Simulation summary

| compound | symmetry | method | √⟨u²⟩ per Cartesian component for Ba at 0 K [angstrom] | √⟨u²⟩ per Cartesian component for La at 0 K [angstrom] | √⟨u²⟩ per Cartesian component for Co at 0 K [angstrom] | √⟨u²⟩ per Cartesian component for S at 0 K [angstrom] |
|---|---|---|---|---|---|---|
| tetragonal CoLa2BaS5 | I4/mcm | r²SCAN | 0.043 | 0.036 | 0.045 | 0.056 |